DFT results

* K4S14Ti3 (space group C2/c): r2SCAN+rVV10 density 2.38 g/cm³, energy above competing phases 97 meV/atom, cohesive energy 4.01 eV/atom